At the DFT-r2SCAN level, Hf2MoRu in P4/mmm, no. 123 shows a mean Bader charge (Hf) of 1.31 e, a mean Bader charge (Mo) of -1.05 e and a mean Bader charge (Ru) of -1.57 e. At the r2SCAN+rVV10 level, Ba3Pt2Zn2As4 in P-3m1, no. 164 shows a mean Bader charge (Ba) of 1.32 e, a mean Bader charge (Pt) of -0.85 e, a mean Bader charge (Zn) of 0.54 e and a mean Bader charge (As) of -0.84 e. According to DFT-r2SCAN, Mg8Ga2Sn in C2/m, no. 12 has a mean Bader charge (Mg) of 1.32 e, a mean Bader charge (Ga) of -3.67 e and a mean Bader charge (Sn) of -3.26 e. According to DFT-r2SCAN, LaCo2In5 in Immm, no. 71 has a mean Bader charge (La) of 1.51 e, a mean Bader charge (Co) of -0.52 e and a mean Bader charge (In) of -0.09 e.